Simulation summary

Task: estimate the PBEsol+DMFT result for CoNi2AuN (space group P4/mmm).
Answer: largest long-lived d-shell local moment in the paramagnetic state 1.219 μ_B and maximum instantaneous local moment of a d shell 1.699 μ_B

Q: What does PBEsol+DMFT give for Ca2RuH6 (space group Fm-3m)?
A: The largest long-lived d-shell local moment in the paramagnetic state is 0.000 μ_B and the maximum instantaneous local moment of a d shell is 1.194 μ_B.

Q: What does PBEsol+DMFT give for TiCo2Al (space group Imm2)?
A: The largest long-lived d-shell local moment in the paramagnetic state is 0.161 μ_B, the maximum instantaneous local moment of a d shell is 1.623 μ_B and the ratio of the quasiparticle effective mass to the band mass is 1.316.

Task: estimate the PBEsol+DMFT result for cubic Laves phase NbCr2.
Answer: largest long-lived d-shell local moment in the paramagnetic state 0.244 μ_B and maximum instantaneous local moment of a d shell 2.009 μ_B

Task: estimate the PBEsol+DMFT result for the La2Rh3Ge (10-10) surface (space group P63/mmc) (film thickness 4.9 Å).
Answer: largest long-lived d-shell local moment in the paramagnetic state 0.156 μ_B, maximum instantaneous local moment of a d shell 1.215 μ_B and ratio of the quasiparticle effective mass to the band mass 1.145

Task: estimate the PBEsol+DMFT result for Sb replacing Ge in Zr4NiGe (space group I422) (1 out of 4).
Answer: largest long-lived d-shell local moment in the paramagnetic state 0.077 μ_B and maximum instantaneous local moment of a d shell 1.049 μ_B

Task: estimate the PBEsol+DMFT result for D03 Fe3Ga.
Answer: largest long-lived d-shell local moment in the paramagnetic state 2.264 μ_B and maximum instantaneous local moment of a d shell 2.568 μ_B

Q: What does PBEsol+DMFT give for TaNbMnRu3 (space group I4/mmm)?
A: The largest long-lived d-shell local moment in the paramagnetic state is 3.774 μ_B and the maximum instantaneous local moment of a d shell is 3.901 μ_B.

Task: estimate the PBEsol+DMFT result for MnSn2SbO8 (space group Cmmm).
Answer: largest long-lived d-shell local moment in the paramagnetic state 3.923 μ_B and maximum instantaneous local moment of a d shell 3.995 μ_B

Q: What does PBEsol+DMFT give for a neutral Pt vacancy in ZrMnPt2 (space group P4/mmm) (32-atom host supercell)?
A: The largest long-lived d-shell local moment in the paramagnetic state is 3.281 μ_B and the maximum instantaneous local moment of a d shell is 3.492 μ_B.

Task: estimate the PBEsol+DMFT result for CoSn4 (space group Ccce).
Answer: largest long-lived d-shell local moment in the paramagnetic state 0.089 μ_B, maximum instantaneous local moment of a d shell 1.354 μ_B and ratio of the quasiparticle effective mass to the band mass 1.143

Task: estimate the PBEsol+DMFT result for S replacing N in TiMoCN (space group P63mc) (1 out of 8).
Answer: largest long-lived d-shell local moment in the paramagnetic state 0.233 μ_B and maximum instantaneous local moment of a d shell 1.735 μ_B